DFT results

Q: What does r2SCAN meta-GGA give for Rb2U3RuO12 [R-3m]?
A: The nearest neighbours (Ru–O) is 1.97 Å, the nearest neighbours (U–O) is 2.00 Å and the nearest neighbours (Rb–O) is 3.37 Å.

Q: What does r²SCAN+rVV10 give for trigonal La3TeI7 [P3m1, no. 156]?
A: The nearest neighbours (La–Te) is 3.11 Å and the nearest neighbours (La–I) is 3.18 Å.